Simulation summary

[ωB97M-V/SMD//B3LYP-D4] Si–Si acid hydrolysis of SiH(SiH3)(OH)-SiH3 (silicon cluster model, aqueous, with H3O⁺), 3 further explicit waters, etchant at 1 mol/L, associative path (remark: this method missed its lab check; a structure keeps a stray imaginary mode; probably too high, as the hydronium must stay beside the bond): electronic energy of the intermediate adduct with respect to the isolated reactants = -12.8 kJ mol⁻¹
[ωB97M-V/SMD//B3LYP-D4] aqueous Si(OH)3-OSiH3 + HCl reaction (Si–O cleavage, SiO2 cluster model), 3 further explicit waters, etchant at 1 mol/L, its parts already together, associative path (remark: this method missed its lab check; a structure keeps a stray imaginary mode): electronic energy of the intermediate adduct with respect to the isolated reactants = 19.9 kJ mol⁻¹